DFT results

* Mg₂BaLi₂Ge₂ (space group R-3m, no. 166): DFT-r2SCAN enthalpy of formation -0.51 eV/atom
* Th6Cd23 (space group Fm-3m): DFT-r2SCAN EFG Vzz (Th) 24.4 ×10²¹ V/m², EFG asymmetry parameter η at the Th site 0.00, Th NQCC (absolute value) 1834 MHz, highest Th NQR frequency 550 MHz
* ZnIr₆Ti₅ (space group Immm, no. 71): DFT-r2SCAN L* (CIELAB colour) 79, color coordinate a* 1, b* value 0.00, CIE 1976 a,b chroma 1
* Ga₂MnZr₆ (space group P-62m, no. 189): DFT-r2SCAN shear modulus 41.6 GPa, elastic modulus 109 GPa, Poisson ratio 0.31, theoretical density 6.76 g/cm³, bulk modulus under hydrostatic loading 96.4 GPa, universal anisotropic index 0.84